DFT results

Cd$_4$SeTe$_3$ in P3m1, biaxially strained by -2% in the (0001) plane
functional: PBE0@PBE
calculated min. direct gap: 1.634 eV

Sr2ScNbO6 in Amm2, -1.5% biaxial strain in the (010) plane
functional: revPBE
calculated min. direct gap: 1.494 eV

rock-salt NaF in Fm-3m, +2% uniaxial strain along [110]
functional: r2SCAN meta-GGA
calculated min. direct gap: 6.877 eV
experimental value: unstrained NaF (NaCl structure, Fm-3m): band gap = 11.6 eV

Cu$_2$GaBS$_4$ in I$\bar{4}$, keeping the Cu$_2$GaBSe$_4$ lattice
functional: revPBE+D3(BJ)
calculated min. direct gap: 0.791 eV